DFT results

crystal	symmetry	system	theory	remark	result
D019 Fe3Ga	P63/mmc	-0.8% uniaxial strain along [0001]	r²SCAN	without LO-TO splitting	maximum zone-center phonon frequency (no LO-TO splitting) 312 cm⁻¹
LaScPS	R3m, No. 160	fixed LaYPS cell	GGA-PBEsol	-	density of states within about 0.2 eV of the Fermi energy 0.404 states/eV per atom; average vF 5.675 10⁵ m/s; ħω_p (directional average) 4.197 eV; basal-plane Drude plasma energy ħω_p 4.151 eV; ωp ∥ c 4.288 eV; direction-averaged ρλ 17.61 10⁻¹⁶ Ω m²
MgScPtRh	F-43m	-	DFT-LDA	-	mean atomic volume 15.3 Å3/atom
TiMoSi4C6	Pmm2	-	GGA-PBEsol	-	wavenumber of the lowest-lying optical phonon at the Brillouin zone centre (negative if imaginary) 87.27 cm⁻¹